Relaxed structures from a DFT study of the etch step *GeCl2 + HCl(g) → *GeCl2-Cl + H (on 1 O) (HCl splitting its H-Cl bond; once the site has reacted with 2 HCl) on bare rutile GeO2(110)

They can include metastable forms, forms that only their symmetry keeps from distorting, and reference structures, such as a clean host or a free molecule. Many lattices were held, and may come from another functional. Learned potentials proposed many of the starting structures, and made any amorphous part.

A slab (2 Cl, 48 Ge, 2 H and 96 O atoms), relaxed in r2SCAN+rVV10 with the first 72 atoms held:
148
Lattice="10.6193 0 0 3.3333 10.0826 0 0 0 27.5" pbc="T T F"
O 6.47 0.84 6
O 8.8 2.52 6
O 11.12 4.2 6
O 2.83 5.88 6
O 5.15 7.56 6
O 7.48 9.24 6
Ge 5.31 0 7.07
Ge 7.63 1.68 7.07
Ge 9.96 3.36 7.07
Ge 12.28 5.04 7.07
Ge 3.99 6.72 7.07
Ge 6.32 8.4 7.07
O 8.78 0.1 7.16
O 4.16 1.58 7.16
O 11.1 1.78 7.16
O 6.49 3.26 7.16
O 2.81 3.46 7.16
O 8.81 4.94 7.16
O 5.13 5.14 7.16
O 11.14 6.62 7.16
O 7.46 6.82 7.16
O 2.85 8.31 7.16
O 9.79 8.5 7.16
O 5.17 9.99 7.16
Ge 0.001 0 7.46
Ge 2.32 1.68 7.46
Ge 4.65 3.36 7.46
Ge 6.97 5.04 7.46
Ge 9.3 6.72 7.46
Ge 11.63 8.4 7.46
O 6.47 0.84 8.44
O 8.8 2.52 8.44
O 11.12 4.2 8.44
O 2.83 5.88 8.44
O 5.15 7.56 8.44
O 7.48 9.24 8.44
O 0.001 0 9.26
O 2.32 1.68 9.26
O 4.65 3.36 9.26
O 6.97 5.04 9.26
O 9.3 6.72 9.26
O 11.62 8.4 9.26
Ge 6.47 0.84 10.28
Ge 8.8 2.52 10.28
Ge 11.12 4.2 10.28
Ge 2.83 5.88 10.28
Ge 5.15 7.56 10.28
Ge 7.48 9.24 10.28
O 8.35 0.69 10.39
O 4.59 0.99 10.39
O 10.67 2.37 10.39
O 6.92 2.67 10.39
O 2.38 4.05 10.39
O 9.24 4.35 10.39
O 4.7 5.73 10.39
O 11.57 6.03 10.39
O 7.03 7.41 10.39
O 3.28 7.71 10.39
O 9.35 9.09 10.39
O 5.6 9.39 10.39
Ge 1.16 0.84 10.51
Ge 3.49 2.52 10.51
Ge 5.81 4.2 10.51
Ge 8.14 5.88 10.51
Ge 10.46 7.56 10.51
Ge 12.79 9.24 10.51
O 0.001 0 11.68
O 2.32 1.68 11.68
O 4.65 3.36 11.68
O 6.97 5.04 11.68
O 9.3 6.72 11.68
O 11.62 8.4 11.68
O 8.799 2.524 12.205
O 6.489 0.854 12.259
O 11.093 4.175 12.28
O 2.814 5.875 12.259
O 5.153 7.561 12.251
O 7.486 9.249 12.257
Ge 5.326 0.016 13.424
Ge 7.67 1.714 13.441
Ge 12.256 5.019 13.431
Ge 3.983 6.715 13.415
Ge 6.32 8.407 13.417
O 4.199 1.538 13.533
Ge 9.913 3.316 13.497
O 2.771 3.507 13.54
O 5.092 5.201 13.546
O 11.169 6.566 13.523
O 7.418 6.877 13.542
O 9.753 8.552 13.535
O 8.756 0.111 13.556
Ge 2.329 1.679 13.634
O 11.087 1.8 13.562
O 6.51 3.244 13.553
Ge 4.646 3.365 13.622
O 8.828 4.907 13.569
Ge 6.971 5.046 13.637
Ge 9.299 6.722 13.615
O 2.896 8.248 13.551
Ge 11.627 8.388 13.611
O 5.214 9.925 13.555
Ge 3.336 10.079 13.637
O 6.456 0.871 14.673
O 8.793 2.462 14.653
O 11.105 4.198 14.71
O 2.823 5.88 14.689
O 5.157 7.561 14.678
O 7.485 9.244 14.689
O 2.365 1.69 15.49
O 4.634 3.377 15.477
O 6.925 5.128 15.534
O 9.308 6.763 15.467
O 11.646 8.32 15.462
O 3.378 10.057 15.544
H 8.74 1.392 15.908
O 8.358 0.697 16.545
Ge 6.508 0.918 16.472
Ge 11.072 4.116 16.519
Ge 2.806 5.866 16.485
Ge 5.156 7.588 16.463
Ge 7.494 9.287 16.487
Ge 8.193 5.958 16.746
Ge 12.758 9.207 16.72
Ge 1.188 0.986 16.803
O 4.65 0.979 16.771
O 6.953 2.68 16.776
O 2.36 4.105 16.781
Ge 5.764 4.18 16.753
O 9.233 4.351 16.766
O 4.69 5.81 16.819
O 11.591 5.96 16.812
O 6.99 7.47 16.814
O 3.315 7.671 16.784
O 9.346 9.193 16.765
O 5.633 9.36 16.79
O 10.704 2.43 16.89
Ge 3.498 2.542 16.915
Ge 10.479 7.578 16.882
O 4.66 3.423 17.947
O 9.261 6.797 17.926
O 11.651 8.466 17.915
O 2.392 1.627 17.974
O 7.11 4.87 17.976
O 3.34 10.064 17.967
Ge 8.259 3.424 18.105
H 10.182 0.521 18.64
Cl 7.631 1.69 19.321
Cl 9.764 3.992 19.585

A slab (3 Cl, 48 Ge, 3 H and 96 O atoms), relaxed in r2SCAN+rVV10 with the first 72 atoms held:
150
Lattice="10.6193 0 0 3.3333 10.0826 0 0 0 27.5" pbc="T T F"
O 6.47 0.84 6
O 8.8 2.52 6
O 11.12 4.2 6
O 2.83 5.88 6
O 5.15 7.56 6
O 7.48 9.24 6
Ge 5.31 0 7.07
Ge 7.63 1.68 7.07
Ge 9.96 3.36 7.07
Ge 12.28 5.04 7.07
Ge 3.99 6.72 7.07
Ge 6.32 8.4 7.07
O 8.78 0.1 7.16
O 4.16 1.58 7.16
O 11.1 1.78 7.16
O 6.49 3.26 7.16
O 2.81 3.46 7.16
O 8.81 4.94 7.16
O 5.13 5.14 7.16
O 11.14 6.62 7.16
O 7.46 6.82 7.16
O 2.85 8.31 7.16
O 9.79 8.5 7.16
O 5.17 9.99 7.16
Ge 0.001 0 7.46
Ge 2.32 1.68 7.46
Ge 4.65 3.36 7.46
Ge 6.97 5.04 7.46
Ge 9.3 6.72 7.46
Ge 11.63 8.4 7.46
O 6.47 0.84 8.44
O 8.8 2.52 8.44
O 11.12 4.2 8.44
O 2.83 5.88 8.44
O 5.15 7.56 8.44
O 7.48 9.24 8.44
O 0.001 0 9.26
O 2.32 1.68 9.26
O 4.65 3.36 9.26
O 6.97 5.04 9.26
O 9.3 6.72 9.26
O 11.62 8.4 9.26
Ge 6.47 0.84 10.28
Ge 8.8 2.52 10.28
Ge 11.12 4.2 10.28
Ge 2.83 5.88 10.28
Ge 5.15 7.56 10.28
Ge 7.48 9.24 10.28
O 8.35 0.69 10.39
O 4.59 0.99 10.39
O 10.67 2.37 10.39
O 6.92 2.67 10.39
O 2.38 4.05 10.39
O 9.24 4.35 10.39
O 4.7 5.73 10.39
O 11.57 6.03 10.39
O 7.03 7.41 10.39
O 3.28 7.71 10.39
O 9.35 9.09 10.39
O 5.6 9.39 10.39
Ge 1.16 0.84 10.51
Ge 3.49 2.52 10.51
Ge 5.81 4.2 10.51
Ge 8.14 5.88 10.51
Ge 10.46 7.56 10.51
Ge 12.79 9.24 10.51
O 0.001 0 11.68
O 2.32 1.68 11.68
O 4.65 3.36 11.68
O 6.97 5.04 11.68
O 9.3 6.72 11.68
O 11.62 8.4 11.68
O 8.801 2.517 12.202
O 5.162 7.55 12.246
O 6.498 0.847 12.254
O 11.095 4.174 12.286
O 2.823 5.866 12.254
O 7.491 9.235 12.25
Ge 5.331 0.013 13.41
Ge 12.256 5.021 13.432
Ge 3.987 6.713 13.409
Ge 6.322 8.404 13.412
O 4.201 1.535 13.516
Ge 7.68 1.713 13.459
Ge 9.911 3.31 13.496
O 2.767 3.509 13.547
O 8.834 4.908 13.545
O 11.175 6.568 13.52
O 2.896 8.247 13.542
O 5.212 9.922 13.541
O 8.759 0.113 13.559
Ge 2.331 1.675 13.624
O 11.09 1.802 13.564
O 6.508 3.237 13.552
Ge 4.645 3.361 13.626
Ge 6.986 5.028 13.646
O 5.109 5.198 13.581
Ge 9.305 6.711 13.613
O 7.42 6.864 13.583
Ge 11.629 8.39 13.611
O 9.75 8.536 13.551
Ge 3.335 10.081 13.636
O 6.459 0.847 14.656
O 8.787 2.499 14.657
O 11.074 4.23 14.724
O 2.828 5.891 14.677
O 5.155 7.566 14.665
O 7.48 9.243 14.673
O 2.377 1.669 15.472
O 4.631 3.357 15.476
O 9.346 6.687 15.49
O 11.644 8.332 15.466
O 3.372 10.052 15.536
O 7.031 5.02 15.589
H 8.739 1.477 16.244
Ge 5.148 7.582 16.445
Ge 6.475 0.925 16.453
Ge 11.153 4.112 16.524
Ge 2.844 5.875 16.473
Ge 7.482 9.283 16.468
O 8.325 0.669 16.652
O 2.394 4.102 16.718
O 9.338 9.186 16.735
Ge 12.757 9.217 16.733
O 4.606 0.949 16.771
Ge 1.185 0.981 16.768
O 10.716 2.433 16.807
Ge 5.827 4.034 16.772
O 4.707 5.805 16.794
Ge 8.193 5.971 16.764
O 11.636 5.976 16.807
O 6.995 7.465 16.777
O 3.321 7.684 16.785
O 5.626 9.344 16.788
Ge 3.497 2.528 16.902
O 6.868 2.575 16.859
Ge 10.496 7.586 16.875
O 9.401 4.456 17.258
O 9.24 6.869 17.948
O 11.66 8.448 17.929
O 0.008 0.007 17.966
O 2.365 1.638 17.957
O 4.611 3.447 17.963
O 7.018 4.999 17.997
H 10.156 0.625 18.553
H 6.604 5.479 18.727
Ge 9.39 4.141 19.048
Cl 8.623 2.21 19.499
Cl 11.468 4.139 19.522
Cl 8.516 5.404 20.521

A slab (3 Cl, 48 Ge, 3 H and 96 O atoms), relaxed in r2SCAN+rVV10 with the first 72 atoms held:
150
Lattice="10.6193 0 0 3.3333 10.0826 0 0 0 27.5" pbc="T T F"
O 6.47 0.84 6
O 8.8 2.52 6
O 11.12 4.2 6
O 2.83 5.88 6
O 5.15 7.56 6
O 7.48 9.24 6
Ge 5.31 0 7.07
Ge 7.63 1.68 7.07
Ge 9.96 3.36 7.07
Ge 12.28 5.04 7.07
Ge 3.99 6.72 7.07
Ge 6.32 8.4 7.07
O 8.78 0.1 7.16
O 4.16 1.58 7.16
O 11.1 1.78 7.16
O 6.49 3.26 7.16
O 2.81 3.46 7.16
O 8.81 4.94 7.16
O 5.13 5.14 7.16
O 11.14 6.62 7.16
O 7.46 6.82 7.16
O 2.85 8.31 7.16
O 9.79 8.5 7.16
O 5.17 9.99 7.16
Ge 0.001 0 7.46
Ge 2.32 1.68 7.46
Ge 4.65 3.36 7.46
Ge 6.97 5.04 7.46
Ge 9.3 6.72 7.46
Ge 11.63 8.4 7.46
O 6.47 0.84 8.44
O 8.8 2.52 8.44
O 11.12 4.2 8.44
O 2.83 5.88 8.44
O 5.15 7.56 8.44
O 7.48 9.24 8.44
O 0.001 0 9.26
O 2.32 1.68 9.26
O 4.65 3.36 9.26
O 6.97 5.04 9.26
O 9.3 6.72 9.26
O 11.62 8.4 9.26
Ge 6.47 0.84 10.28
Ge 8.8 2.52 10.28
Ge 11.12 4.2 10.28
Ge 2.83 5.88 10.28
Ge 5.15 7.56 10.28
Ge 7.48 9.24 10.28
O 8.35 0.69 10.39
O 4.59 0.99 10.39
O 10.67 2.37 10.39
O 6.92 2.67 10.39
O 2.38 4.05 10.39
O 9.24 4.35 10.39
O 4.7 5.73 10.39
O 11.57 6.03 10.39
O 7.03 7.41 10.39
O 3.28 7.71 10.39
O 9.35 9.09 10.39
O 5.6 9.39 10.39
Ge 1.16 0.84 10.51
Ge 3.49 2.52 10.51
Ge 5.81 4.2 10.51
Ge 8.14 5.88 10.51
Ge 10.46 7.56 10.51
Ge 12.79 9.24 10.51
O 0.001 0 11.68
O 2.32 1.68 11.68
O 4.65 3.36 11.68
O 6.97 5.04 11.68
O 9.3 6.72 11.68
O 11.62 8.4 11.68
O 8.799 2.523 12.206
O 6.488 0.855 12.259
O 11.093 4.176 12.28
O 2.814 5.874 12.258
O 5.151 7.564 12.25
O 7.485 9.251 12.256
Ge 5.328 0.015 13.424
Ge 7.67 1.716 13.444
Ge 12.254 5.02 13.431
Ge 3.982 6.716 13.416
Ge 6.32 8.407 13.416
O 4.197 1.539 13.536
Ge 9.911 3.318 13.497
O 2.769 3.506 13.541
O 5.091 5.201 13.543
O 11.169 6.567 13.525
O 7.417 6.878 13.539
O 9.754 8.552 13.534
O 8.755 0.112 13.555
Ge 2.329 1.68 13.631
O 11.089 1.801 13.566
O 6.509 3.245 13.552
Ge 4.645 3.367 13.616
O 8.828 4.908 13.567
Ge 6.971 5.047 13.637
Ge 9.299 6.722 13.615
O 2.895 8.248 13.553
Ge 11.626 8.389 13.617
O 5.213 9.928 13.561
Ge 3.333 10.08 13.636
O 6.455 0.872 14.674
O 8.794 2.463 14.654
O 11.103 4.199 14.71
O 2.823 5.878 14.688
O 5.157 7.561 14.677
O 7.489 9.243 14.685
O 2.367 1.694 15.498
O 4.633 3.382 15.471
O 6.924 5.13 15.53
O 9.306 6.763 15.467
O 11.642 8.323 15.47
O 3.367 10.062 15.542
H 8.74 1.394 15.924
Ge 6.506 0.927 16.476
Ge 11.066 4.119 16.52
Ge 2.806 5.866 16.485
Ge 5.153 7.591 16.463
Ge 7.498 9.284 16.482
O 8.353 0.697 16.554
Ge 8.191 5.956 16.747
Ge 12.749 9.212 16.743
Ge 1.172 0.977 16.78
O 4.643 0.982 16.765
O 6.95 2.685 16.77
O 2.36 4.102 16.781
Ge 5.768 4.183 16.756
O 9.23 4.348 16.774
O 4.691 5.809 16.816
O 11.59 5.957 16.811
O 6.988 7.47 16.813
O 3.31 7.666 16.777
O 9.345 9.199 16.77
O 5.641 9.367 16.774
O 10.717 2.434 16.898
Ge 3.507 2.553 16.885
Ge 10.477 7.578 16.883
O 4.654 3.421 17.94
O 9.256 6.8 17.924
O 11.646 8.458 17.926
O 3.364 10.049 17.923
O 2.396 1.624 17.966
O 7.103 4.877 17.974
Ge 8.256 3.433 18.134
H 10.519 0.256 18.851
Cl 7.597 1.717 19.331
H 1.843 1.49 19.454
Cl 9.733 4.04 19.606
Cl 1.122 1.131 20.531

A slab (3 Cl, 48 Ge, 3 H and 96 O atoms), relaxed in r2SCAN+rVV10 with the first 72 atoms held:
150
Lattice="10.6193 0 0 3.3333 10.0826 0 0 0 27.5" pbc="T T F"
O 6.47 0.84 6
O 8.8 2.52 6
O 11.12 4.2 6
O 2.83 5.88 6
O 5.15 7.56 6
O 7.48 9.24 6
Ge 5.31 0 7.07
Ge 7.63 1.68 7.07
Ge 9.96 3.36 7.07
Ge 12.28 5.04 7.07
Ge 3.99 6.72 7.07
Ge 6.32 8.4 7.07
O 8.78 0.1 7.16
O 4.16 1.58 7.16
O 11.1 1.78 7.16
O 6.49 3.26 7.16
O 2.81 3.46 7.16
O 8.81 4.94 7.16
O 5.13 5.14 7.16
O 11.14 6.62 7.16
O 7.46 6.82 7.16
O 2.85 8.31 7.16
O 9.79 8.5 7.16
O 5.17 9.99 7.16
Ge 0.001 0 7.46
Ge 2.32 1.68 7.46
Ge 4.65 3.36 7.46
Ge 6.97 5.04 7.46
Ge 9.3 6.72 7.46
Ge 11.63 8.4 7.46
O 6.47 0.84 8.44
O 8.8 2.52 8.44
O 11.12 4.2 8.44
O 2.83 5.88 8.44
O 5.15 7.56 8.44
O 7.48 9.24 8.44
O 0.001 0 9.26
O 2.32 1.68 9.26
O 4.65 3.36 9.26
O 6.97 5.04 9.26
O 9.3 6.72 9.26
O 11.62 8.4 9.26
Ge 6.47 0.84 10.28
Ge 8.8 2.52 10.28
Ge 11.12 4.2 10.28
Ge 2.83 5.88 10.28
Ge 5.15 7.56 10.28
Ge 7.48 9.24 10.28
O 8.35 0.69 10.39
O 4.59 0.99 10.39
O 10.67 2.37 10.39
O 6.92 2.67 10.39
O 2.38 4.05 10.39
O 9.24 4.35 10.39
O 4.7 5.73 10.39
O 11.57 6.03 10.39
O 7.03 7.41 10.39
O 3.28 7.71 10.39
O 9.35 9.09 10.39
O 5.6 9.39 10.39
Ge 1.16 0.84 10.51
Ge 3.49 2.52 10.51
Ge 5.81 4.2 10.51
Ge 8.14 5.88 10.51
Ge 10.46 7.56 10.51
Ge 12.79 9.24 10.51
O 0.001 0 11.68
O 2.32 1.68 11.68
O 4.65 3.36 11.68
O 6.97 5.04 11.68
O 9.3 6.72 11.68
O 11.62 8.4 11.68
O 8.8 2.522 12.205
O 6.491 0.852 12.258
O 11.093 4.173 12.279
O 2.822 5.875 12.259
O 5.154 7.558 12.259
O 7.482 9.242 12.257
Ge 5.325 0.013 13.416
Ge 7.671 1.714 13.442
Ge 12.258 5.019 13.425
Ge 3.988 6.717 13.431
Ge 6.315 8.402 13.432
O 4.199 1.537 13.525
O 6.511 3.242 13.547
Ge 9.913 3.315 13.496
O 2.77 3.506 13.54
O 11.171 6.565 13.515
O 9.755 8.551 13.535
O 8.757 0.11 13.559
Ge 2.329 1.678 13.634
O 11.087 1.799 13.565
Ge 4.645 3.362 13.615
O 8.83 4.905 13.563
Ge 6.973 5.043 13.632
O 5.094 5.197 13.555
Ge 9.302 6.72 13.607
O 7.42 6.874 13.551
O 2.896 8.248 13.553
Ge 11.628 8.386 13.611
O 5.213 9.927 13.557
Ge 3.337 10.078 13.639
O 6.456 0.873 14.671
O 8.793 2.463 14.655
O 11.102 4.197 14.71
O 2.812 5.877 14.683
O 5.154 7.565 14.703
O 7.491 9.254 14.681
O 2.367 1.689 15.492
O 4.638 3.353 15.469
O 6.94 5.107 15.531
O 9.329 6.749 15.459
O 11.646 8.315 15.464
O 3.378 10.056 15.549
H 8.745 1.388 15.915
Ge 6.513 0.915 16.469
Ge 11.074 4.106 16.517
Ge 2.803 5.858 16.476
Ge 5.159 7.582 16.522
Ge 7.5 9.286 16.476
O 8.361 0.693 16.552
Ge 5.756 4.172 16.728
Ge 8.202 5.959 16.718
O 7.016 7.466 16.75
Ge 12.762 9.196 16.72
Ge 1.196 0.976 16.804
O 4.658 0.977 16.777
O 6.956 2.683 16.788
O 2.361 4.096 16.775
O 9.229 4.345 16.781
O 4.683 5.781 16.755
O 11.588 5.95 16.817
O 3.306 7.656 16.778
O 9.352 9.189 16.758
O 5.647 9.364 16.78
O 10.708 2.424 16.906
Ge 3.499 2.536 16.916
Ge 10.483 7.573 16.883
O 4.663 3.426 17.942
O 9.253 6.795 17.919
O 11.652 8.461 17.918
O 2.396 1.622 17.979
O 7.09 4.89 17.983
O 3.35 10.049 17.973
Ge 8.247 3.432 18.116
H 10.188 0.513 18.637
H 6.072 6.298 19.179
Cl 7.642 1.691 19.332
Cl 5.33 7.352 19.339
Cl 9.713 4.041 19.619

A slab (3 Cl, 48 Ge, 3 H and 96 O atoms), relaxed in r2SCAN+rVV10 with the first 72 atoms held:
150
Lattice="10.6193 0 0 3.3333 10.0826 0 0 0 27.5" pbc="T T F"
O 6.47 0.84 6
O 8.8 2.52 6
O 11.12 4.2 6
O 2.83 5.88 6
O 5.15 7.56 6
O 7.48 9.24 6
Ge 5.31 0 7.07
Ge 7.63 1.68 7.07
Ge 9.96 3.36 7.07
Ge 12.28 5.04 7.07
Ge 3.99 6.72 7.07
Ge 6.32 8.4 7.07
O 8.78 0.1 7.16
O 4.16 1.58 7.16
O 11.1 1.78 7.16
O 6.49 3.26 7.16
O 2.81 3.46 7.16
O 8.81 4.94 7.16
O 5.13 5.14 7.16
O 11.14 6.62 7.16
O 7.46 6.82 7.16
O 2.85 8.31 7.16
O 9.79 8.5 7.16
O 5.17 9.99 7.16
Ge 0.001 0 7.46
Ge 2.32 1.68 7.46
Ge 4.65 3.36 7.46
Ge 6.97 5.04 7.46
Ge 9.3 6.72 7.46
Ge 11.63 8.4 7.46
O 6.47 0.84 8.44
O 8.8 2.52 8.44
O 11.12 4.2 8.44
O 2.83 5.88 8.44
O 5.15 7.56 8.44
O 7.48 9.24 8.44
O 0.001 0 9.26
O 2.32 1.68 9.26
O 4.65 3.36 9.26
O 6.97 5.04 9.26
O 9.3 6.72 9.26
O 11.62 8.4 9.26
Ge 6.47 0.84 10.28
Ge 8.8 2.52 10.28
Ge 11.12 4.2 10.28
Ge 2.83 5.88 10.28
Ge 5.15 7.56 10.28
Ge 7.48 9.24 10.28
O 8.35 0.69 10.39
O 4.59 0.99 10.39
O 10.67 2.37 10.39
O 6.92 2.67 10.39
O 2.38 4.05 10.39
O 9.24 4.35 10.39
O 4.7 5.73 10.39
O 11.57 6.03 10.39
O 7.03 7.41 10.39
O 3.28 7.71 10.39
O 9.35 9.09 10.39
O 5.6 9.39 10.39
Ge 1.16 0.84 10.51
Ge 3.49 2.52 10.51
Ge 5.81 4.2 10.51
Ge 8.14 5.88 10.51
Ge 10.46 7.56 10.51
Ge 12.79 9.24 10.51
O 0.001 0 11.68
O 2.32 1.68 11.68
O 4.65 3.36 11.68
O 6.97 5.04 11.68
O 9.3 6.72 11.68
O 11.62 8.4 11.68
O 6.489 0.837 12.246
O 5.155 7.553 12.242
O 7.479 9.238 12.245
O 8.806 2.525 12.265
O 11.12 4.188 12.267
O 2.814 5.87 12.253
Ge 5.314 0.004 13.41
Ge 7.651 1.676 13.442
Ge 3.982 6.712 13.403
Ge 6.314 8.4 13.414
O 4.21 1.534 13.509
O 6.533 3.21 13.542
Ge 9.973 3.361 13.474
O 8.837 4.901 13.546
Ge 12.267 5.026 13.463
O 5.101 5.181 13.535
O 11.171 6.573 13.521
O 7.419 6.865 13.547
O 2.882 8.253 13.532
O 9.744 8.545 13.522
O 5.206 9.924 13.535
O 8.753 0.139 13.566
Ge 2.334 1.677 13.631
O 11.076 1.807 13.575
Ge 4.653 3.353 13.65
O 2.778 3.504 13.552
Ge 6.97 5.029 13.607
Ge 9.304 6.721 13.598
Ge 11.622 8.393 13.631
Ge 3.339 10.069 13.652
O 6.458 0.829 14.664
O 8.788 2.553 14.697
O 11.098 4.223 14.723
O 2.846 5.892 14.672
O 5.143 7.56 14.661
O 7.468 9.248 14.668
O 2.418 1.633 15.462
H 9.208 2.15 15.503
O 4.674 3.354 15.502
O 6.936 5.044 15.484
O 9.305 6.74 15.454
O 11.607 8.352 15.469
O 3.343 10.035 15.534
Ge 6.532 0.75 16.469
Ge 2.819 5.88 16.473
Ge 5.119 7.591 16.456
Ge 7.457 9.265 16.47
O 10.681 2.387 16.635
Ge 11.099 4.112 16.626
Ge 8.116 5.938 16.609
O 2.394 4.11 16.715
O 11.609 5.979 16.691
O 6.971 7.466 16.717
O 8.253 0.638 16.778
O 4.672 0.915 16.794
Ge 1.168 0.97 16.752
O 6.839 2.574 16.765
O 4.701 5.805 16.798
O 3.298 7.678 16.784
O 9.284 9.051 16.765
O 5.608 9.35 16.801
Ge 12.66 9.256 16.784
Ge 3.519 2.536 16.886
Ge 5.805 4.173 16.856
Ge 10.481 7.501 16.884
O 9.283 4.418 16.953
H 7.649 2.607 17.317
O 2.351 1.664 17.922
O 7.117 5.046 17.932
O 9.209 6.666 17.939
O 10.591 0.026 17.97
O 4.643 3.416 17.978
O 11.64 8.324 17.954
H 10.128 0.676 18.528
Ge 8.901 4.686 18.835
Cl 11.152 4.347 19.139
Cl 8.408 2.602 19.379
Cl 8.424 5.685 20.662

A slab (3 Cl, 48 Ge, 3 H and 96 O atoms), relaxed in r2SCAN+rVV10 with the first 72 atoms held:
150
Lattice="10.6193 0 0 3.3333 10.0826 0 0 0 27.5" pbc="T T F"
O 6.47 0.84 6
O 8.8 2.52 6
O 11.12 4.2 6
O 2.83 5.88 6
O 5.15 7.56 6
O 7.48 9.24 6
Ge 5.31 0 7.07
Ge 7.63 1.68 7.07
Ge 9.96 3.36 7.07
Ge 12.28 5.04 7.07
Ge 3.99 6.72 7.07
Ge 6.32 8.4 7.07
O 8.78 0.1 7.16
O 4.16 1.58 7.16
O 11.1 1.78 7.16
O 6.49 3.26 7.16
O 2.81 3.46 7.16
O 8.81 4.94 7.16
O 5.13 5.14 7.16
O 11.14 6.62 7.16
O 7.46 6.82 7.16
O 2.85 8.31 7.16
O 9.79 8.5 7.16
O 5.17 9.99 7.16
Ge 0.001 0 7.46
Ge 2.32 1.68 7.46
Ge 4.65 3.36 7.46
Ge 6.97 5.04 7.46
Ge 9.3 6.72 7.46
Ge 11.63 8.4 7.46
O 6.47 0.84 8.44
O 8.8 2.52 8.44
O 11.12 4.2 8.44
O 2.83 5.88 8.44
O 5.15 7.56 8.44
O 7.48 9.24 8.44
O 0.001 0 9.26
O 2.32 1.68 9.26
O 4.65 3.36 9.26
O 6.97 5.04 9.26
O 9.3 6.72 9.26
O 11.62 8.4 9.26
Ge 6.47 0.84 10.28
Ge 8.8 2.52 10.28
Ge 11.12 4.2 10.28
Ge 2.83 5.88 10.28
Ge 5.15 7.56 10.28
Ge 7.48 9.24 10.28
O 8.35 0.69 10.39
O 4.59 0.99 10.39
O 10.67 2.37 10.39
O 6.92 2.67 10.39
O 2.38 4.05 10.39
O 9.24 4.35 10.39
O 4.7 5.73 10.39
O 11.57 6.03 10.39
O 7.03 7.41 10.39
O 3.28 7.71 10.39
O 9.35 9.09 10.39
O 5.6 9.39 10.39
Ge 1.16 0.84 10.51
Ge 3.49 2.52 10.51
Ge 5.81 4.2 10.51
Ge 8.14 5.88 10.51
Ge 10.46 7.56 10.51
Ge 12.79 9.24 10.51
O 0.001 0 11.68
O 2.32 1.68 11.68
O 4.65 3.36 11.68
O 6.97 5.04 11.68
O 9.3 6.72 11.68
O 11.62 8.4 11.68
O 6.495 0.848 12.239
O 8.82 2.525 12.223
O 5.153 7.556 12.245
O 7.481 9.241 12.245
O 11.094 4.172 12.308
O 2.807 5.863 12.262
Ge 5.326 0.008 13.392
Ge 7.683 1.707 13.417
Ge 3.978 6.707 13.401
Ge 6.317 8.402 13.413
O 4.212 1.535 13.519
O 6.504 3.232 13.541
Ge 12.245 5.011 13.472
O 5.098 5.199 13.543
O 11.176 6.571 13.53
O 7.419 6.876 13.546
O 2.893 8.245 13.541
O 9.754 8.545 13.524
O 5.211 9.922 13.543
O 8.762 0.12 13.556
Ge 2.331 1.676 13.63
O 11.076 1.798 13.596
Ge 9.924 3.333 13.552
Ge 4.644 3.364 13.634
O 2.769 3.501 13.55
O 8.83 4.913 13.554
Ge 6.971 5.041 13.61
Ge 9.307 6.719 13.602
Ge 11.63 8.39 13.616
Ge 3.336 10.074 13.647
O 6.483 0.818 14.633
O 8.725 2.516 14.681
O 2.843 5.88 14.686
O 5.154 7.56 14.669
O 7.488 9.25 14.67
O 11.092 4.213 14.78
O 2.422 1.648 15.47
O 4.638 3.402 15.486
O 6.974 5.079 15.508
O 9.334 6.743 15.453
O 11.649 8.35 15.473
O 3.377 10.012 15.548
H 7.685 2.805 15.875
Ge 6.508 0.831 16.409
H 8.848 1.442 16.534
Ge 2.842 5.848 16.479
Ge 5.174 7.577 16.454
Ge 7.501 9.273 16.464
O 6.941 2.631 16.553
O 8.322 0.633 16.745
O 10.695 2.356 16.724
Ge 11.109 4.085 16.675
Ge 8.19 5.968 16.684
O 7.012 7.472 16.748
O 9.357 9.143 16.739
Ge 1.218 0.973 16.768
O 4.688 0.953 16.77
O 2.418 4.096 16.788
Ge 5.842 4.183 16.802
O 4.733 5.795 16.813
O 11.645 5.971 16.768
O 3.347 7.648 16.798
Ge 12.792 9.163 16.758
O 5.65 9.349 16.795
Ge 3.549 2.547 16.885
Ge 10.526 7.53 16.883
O 9.285 4.407 17.002
O 2.415 1.648 17.937
O 4.767 3.351 17.948
O 9.261 6.79 17.915
O 11.687 8.395 17.939
O 7.139 4.997 17.953
O 3.374 10.056 17.974
H 10.214 0.553 18.614
Ge 8.746 4.312 18.831
Cl 11.045 4.144 19.175
Cl 8.231 2.297 19.373
Cl 8.395 5.452 20.6
